According to HSE06 hybrid DFT, a neutral Ta-site vacancy (next to 4 Fe, 4 Nb and 6 Ta) in orthorhombic Ta3Nb2Fe (Cmmm, orthorhombic) (24-atom simulation cell) has a density of states within about 0.4 eV of the Fermi energy of 0.898 states/eV per atom, a spin polarization near EF of 3.94 %, a total spin magnetic moment of the cell of 5.028 Bohr magnetons and a largest local magnetic moment (spin contribution) of 2.857 Bohr magnetons. At the HSE06 hybrid DFT level, a neutral Sc-site vacancy (next to 4 Au and 4 Pt) in orthorhombic Sc4PtAu3 (Pmmm, orthorhombic) (vs. pure elements, 32 atoms/cell) (remark: doubtful: it includes the strain energy of another functional's geometry) shows a defect formation enthalpy ΔHf of 1.7 eV. At the HSE06 hybrid DFT level, S at the O position (site 2 of 6) in monoclinic Ca4LaB3O10 (Cm, monoclinic) (S doping level: 5%) shows a theoretical width of the largest electronic gap close to EF of 5.724 eV and a theoretical occupied-unoccupied gap of 5.724 eV. At the HSE06 hybrid DFT level, a neutral Ag-site vacancy (next to 2 S) in orthorhombic Ag2TeS (Cmc21, orthorhombic) (32-atom simulation cell) shows a density of states within about 0.4 eV of the Fermi energy of 0.112 states/eV per atom. According to HSE06 hybrid DFT, the monoclinic MgHgZnTe3 (010) surface (Cm, monoclinic) (thickness t = 8.9 Å) has an ionization potential of 5.8 eV. At the r2SCAN meta-GGA level, the tetragonal Fe2CuAl3 (110) surface (P4/mmm, tetragonal) (thickness t = 4.1 Å) shows a surface energy σ of 1.4 J/m^2. At the r²SCAN+SOC level, the trigonal Mg6PtAg2 (10-11) surface (P-3m1, trigonal) (thickness t = 14.7 Å) shows a theoretical energy band gap of 0.0 eV. At the HSE06 hybrid DFT level, the trigonal AlBNP (11-20) surface (P3m1, trigonal) (thickness t = 6.3 Å) shows an electron affinity χ of 3.0 eV. According to r²SCAN+rVV10, the orthorhombic Ni5Al3 (100) surface (Pbam, orthorhombic) (thickness t = 9.9 Å) has a theoretical energy band gap of 0.0 eV. According to DFT (PBEsol), rhombohedral Y8CSe3S4 (R-3m, rhombohedral) has a density of states within about 0.4 eV of the Fermi energy of 0.339 states/eV per atom. According to DFT (PBEsol), the orthorhombic Rh6NiAl5 (010) surface (Cmmm, orthorhombic) (thickness t = 18.8 Å) has a magnetic moment per atom of 0.1 μ_B/atom. According to r²SCAN-L, BaSr2Ca3 (P4/mmm) has a density of states within about 0.4 eV of the Fermi energy of 1.500 states/eV per atom. At the GAM level, a sheet of Nb2MoTe6 (C2/m) (1 layer) shows a density of states within about 0.2 eV of the Fermi energy of 0.383 states/eV per atom. At the DFT-LDA level, rhombohedral CoSi (R-3m, rhombohedral) shows a density of states within about 0.4 eV of the Fermi energy of 0.815 states/eV per atom, a spin polarization near EF of -15.35 % and a largest local magnetic moment (spin contribution) of 0.302 Bohr magnetons. At the vdW-DF3-opt2 level, Zr at the Pd position (site 3 of 3) in vysotskite (PdS) (P42/m, tetragonal) (sublattice concentration 1/16) (remark: doubtful: it includes the strain energy of another functional's geometry) shows a substitution energy of -2.3 eV. According to PET-OMat-S (machine-learned potential), tetragonal NiPdAl2Pb2 (P-4m2, tetragonal) has an average volume per atom of 20 Å³ per atom. At the HSE06 hybrid DFT level, the tetragonal LaGaAl3 (100) surface (I4mm, tetragonal) (thickness t = 6.4 Å) shows an electron work function of 4.0 eV. At the HSE06 hybrid DFT level, ZrS2 (P21/m) shows a theoretical energy band gap of 1.8 eV. In experiments on ZrS2 (phase not stated), the band gap is 1.68 eV (single crystal, 298 K, indirect, E perpendicular to c, optical transmission). At the HSE06 hybrid DFT level, the hexagonal HfZr2TiN4 (11-20) surface (P-6m2, hexagonal) (thickness t = 7.7 Å) shows a theoretical energy band gap of 0.0 eV. According to HISS+SOC, the (100) surface of Cd2ZnTe3 (C2) (6.7 Å film) has a theoretical energy band gap of 2.5 eV. According to vdW-DF3-opt1, a neutral Cu vacancy (site 1 of 2) in Cu3GeTe4 (I-42m) (32-atom cell) has a density of states within about 0.4 eV of the Fermi energy of 0.488 states/eV per atom. At the DFT (PBEsol) level, monoclinic Zr4BTe4 (C2/m, monoclinic) shows a density of states within about 0.2 eV of the Fermi energy of 0.354 states/eV per atom, a Hill-averaged shear modulus GH of 49.13 GPa, a VRH-averaged elastic modulus E of 117.7 GPa, a Poisson's ratio from the Hill-averaged bulk and shear moduli of 0.198, a longitudinal wave speed cL in a polycrystal of 4.315 km/s and an aggregate shear-wave velocity VS of 2.649 km/s. According to HISS, tetragonal BaSr3Sb2O (I4mm, tetragonal) has a theoretical energy band gap of 1.6 eV. At the r2SCAN meta-GGA level, monoclinic MgZn3S2TeSe (Pm, monoclinic) shows an elastic-constant Debye temperature TD of 283.3 K.